[LDA] NbW₃Se₈ (space group P6̄m2), on the lattice of NbW3S8 (remark: doubtful): density of states within about 0.4 eV of the Fermi energy = 0.236 states/eV per atom
[PBE+D3(BJ)] indium metal (space group R3̄m): density of states within about 0.4 eV of the Fermi energy = 0.432 states/eV per atom
[PBE+D3(BJ)] TaMo₃S₆Se₂ (space group Pm), +2% biaxial strain in the (001) plane, other dimensions held (remark: doubtful): density of states within about 0.4 eV of the Fermi energy = 0.246 states/eV per atom
[GGA-PBEsol] Be₂Mn (space group P6₃/mmc), +1.6% biaxial strain in the (0001) plane: density of states within about 0.4 eV of the Fermi energy = 0.653 states/eV per atom, strain energy per atom = 5.770 meV/atom, average in-plane stress (σ_xx + σ_yy)/2 (tensile > 0) = 7.041 GPa
[GGA-PBEsol] Nb₅C₆ (space group P6₃/mcm), +3.6% shear strain between [11-20] and [0001]: density of states within about 0.4 eV of the Fermi energy = 0.338 states/eV per atom, strain energy per atom = 7.161 meV/atom, σ_shear = 5.450 GPa
[GGA-PBE] K₃W₄O₁₂ (space group Im3̄m), at 16 GPa (remark: doubtful): density of states within about 0.4 eV of the Fermi energy = 0.167 states/eV per atom
[r²SCAN] TaNb₂N₃ (space group C2/m), at 5 GPa: density of states within about 0.4 eV of the Fermi energy = 0.362 states/eV per atom
[rSCAN] Ti₅V₃Si₈ (space group Cmmm), +3% uniaxial strain along [001]: density of states within about 0.4 eV of the Fermi energy = 0.661 states/eV per atom
[r²SCAN] WMo₃Si₈ (space group C2/m): density of states within about 0.4 eV of the Fermi energy = 0.095 states/eV per atom
[GGA-PBE] Hf₅ZrN₆ (space group P6̄m2), -3.6% biaxial strain in the (11-20) plane: density of states within about 0.4 eV of the Fermi energy = 0.214 states/eV per atom, strain energy per atom = 60.50 meV/atom, average in-plane stress (σ_xx + σ_yy)/2 (tensile > 0) = -23.72 GPa
[optB88-vdW] HfNbGe2O8 (space group I-4m2) (remark: doubtful): density of states within about 0.4 eV of the Fermi energy = 0.303 states/eV per atom
[r²SCAN] TaAl₅ (space group R3̄c), +2.25% uniaxial strain along [0001]: density of states within about 0.4 eV of the Fermi energy = 0.277 states/eV per atom